Simulation summary

At the HISS level, a Si vacancy near the interface of nitrided SiO₂ on the polar faces of 4H-SiC (0.6 Å into the 4H-SiC from interface 1, the Si face, (0001), of 4H-SiC against nitrided SiO2, at a site bonded to 3 C + 1 N) (remark: one site in one model; the defect moves or rebonds away from this site; the same calculation in HSE06 missed its lab check) shows an ε(+2/+1) − E_VBM, 4H-SiC of 1.48 eV, an ε(+1/0) − E_VBM, 4H-SiC of 2.47 eV and an ε(0/-2) − E_VBM, 4H-SiC of 2.31 eV.